Task: estimate the PBEsol+D3(BJ) result for BiBr6Na2Tl (R3) (remark: doubtful: it includes the strain energy of another functional's geometry).
Answer: energy of formation -1.29 eV per atom

Q: What does DD-r2SCANH give for lanthanum yttrium oxide (LaYO3) (P-3m1) (under uniaxial strain of +1% in the [0001] direction)?
A: The calculated smallest direct gap is 6.302 eV.

Task: estimate the r2SCAN result for Al4In3P7 (R3m) (under uniaxial strain of +3.6% in the [1-100] direction).
Answer: calculated smallest direct gap 1.951 eV

Task: estimate the HSE06 result for BaO4Sr3 (Pm-3m) (+2% biaxial (001) strain at constant perpendicular cell length).
Answer: mean distance to the nearest neighbour 2.632 Å, shortest distance from Sr to its first shell of neighbours 2.632 Å and longest distance from Sr to its first shell of neighbours 2.684 Å